DFT results

With r2SCAN+rVV10 shifted to the HSE06 gap, we obtain for YTm$_{2}$Cs$_{3}$S$_{6}$ (space group C2/m, monoclinic) a RI (long-wavelength limit) of 2.17, an optical permittivity ε$_{opt}$ of 4.72, a refractive index at a wavelength of 589 nm of 2.27, a zero-frequency electronic birefringence Δn(0) of 0.046, a birefringence Δn at 589 nm of 0.058 and a ν$_{d}$ of 16.